DFT results

At the LDA level, MnI3 (space group P63/mcm) (spins up-down-up-down) shows a net magnetization of 0.0 μB per atom.
At the PET-OMat-S (machine-learned potential) level, orthorhombic MgTiCdGa (space group Pmmm, #47) (cell parameters taken from MgTiZnGa) shows a Hill-averaged shear modulus G_H of 65.13 GPa, a Hill Young's modulus E_H of 165.8 GPa, a Voigt-Reuss-Hill Poisson ratio ν_VRH of 0.273, a longitudinal wave velocity of the polycrystalline aggregate of 5.695 km s⁻¹, a transverse sound velocity v_t of the polycrystalline aggregate of 3.183 km s⁻¹ and a Debye characteristic temperature from elastic data of 415.0 K.
According to r²SCAN+rVV10, Sr4ZnCdPb4O2S12 (space group P-4) has a formation energy from the elements of -1.2 eV/atom.
At the r2SCAN level, monoclinic ordered WGe0.75Si1.25 (space group Cm, #8) shows an electronic density of states near the Fermi level (within about 0.4 eV) of 0.132 states/eV per atom.